Simulation summary

r²SCAN run on Ir2Cu2Ag (C2/m) (remark: without LO-TO splitting) finished: top optical phonon = 225 cm⁻¹
rVV10 run on XeBr2 (I4/mmm) (remark: without LO-TO splitting) finished: top optical phonon = 261 cm⁻¹
HSE06+D3 run on ZrTeS4 (C2/m) (remark: without LO-TO splitting) finished: top optical phonon = 328 cm⁻¹
GGA-PBEsol run on Fe-Pt compound FePt5 (Cmmm) (remark: without LO-TO splitting) finished: top optical phonon = 204 cm⁻¹